First-principles data

Cu3 Fe6 Ni2 Pd1 (space group P4/mmm); DFT (PBEsol); elastic constant C13 154.8 GPa; elastic constant C33 271.1 GPa; elastic constant C44 126.5 GPa; largest spin moment on one atom 2.660 μB; Poisson's ratio (Hill average) 0.302; longitudinal speed of sound in a polycrystal 5.851 km/s